Computed values

## Rb2TaSCl5 [I4mm, #107], neutral vacant Cl site (Va_Cl) (5-fold site), 36 atoms per supercell
r²SCAN results
remark: doubtful
cell spin magnetic moment: 0.500 μB
maximum local spin moment: 0.374 μB

## Ti6Co7Al16 [Fm-3m], Mn substituting for Co (site 1 of 2), 1 in 7
GGA-PBEsol results
energy of substitution: 1.55 eV